Simulation summary

* amorphous 2:1:2 indium-gallium-zinc oxide, In atom (bonded to 5 O; to 4 O without the defect; 2.66 Å from the defect) at interstitial H (charge +1; as a hydroxyl; nearest metals Zn at 2.4 Å, In at 2.7 Å, In at 2.7 Å, In at 2.8 Å and Zn at 2.9 Å): r2SCAN meta-GGA (remark: not checked against measurements; a learned potential made the glass; without the cell's charged background, about 0.2 eV higher per unit of positive charge; with the core hole its sign may differ) initial-state ΔBE(In 1s) vs. the In mean in the defect-free film -0.16 eV, defect-induced initial-state shift in the In 1s binding energy of the same atom -0.17 eV
* a-MgAl2O4, reaction Al-O + HF → Al-F + H-O of one molecule with one Al-O bond, at one 1.76 Å bond chosen for a low-energy saddle point, where the Al under attack has 4 O neighbours and the leaving O has 2 Al and 1 Mg, its other bonds lying at 109° and 151° to this one: r2SCAN+rVV10 (remark: a learned potential made the glass; other bonds change too; rough, as the saddle's unstable mode wasn't resolved; the attacked bond doesn't fully break; a higher saddle may lie on the way) ZPE correction to the barrier measured from the separated reactants (free gas and empty glass) 0.05 eV
* α-Al2O3 in R-3c, Ge on Al's site next to a vacancy of Al, in its lowest form at each charge: HSE06 hybrid DFT (remark: the supercell may bias an open shell's anisotropy; not checked against measurements) CTL (-1/-2) referenced to the valence band edge, cell volume changed hydrostatically by -1.5% 1.588 eV, CTL (-1/-2) referenced to the valence band edge, cell volume changed hydrostatically by +1.5% 1.557 eV, Fermi level above EV at which the stable charge state changes between -1 and -2, with -2% biaxial strain in the (001) plane 1.550 eV, Fermi level above EV at which the stable charge state changes between -1 and -2, with +2% biaxial strain in the (001) plane 1.400 eV, (-1/-2) charge transition level above the VBM at -1% strain under uniaxial stress along [100], most favorable defect orientation 1.578 eV, (-1/-2) charge transition level above the VBM at +1% strain under uniaxial stress along [100], most favorable defect orientation 1.552 eV
* the reaction Rh(acac)(cod)* → Rh(CH3C(O)CHC(CH2)O)(cod)* + H* on Rh(111) precovered with 15.9 Zn per nm², 1.57 nm² cell, acac: acetylacetonate, cod: 1,5-cyclooctadiene: RPBE//rev-vdW-DF2 transition-state energy relative to the gas-phase reactant 2.95 eV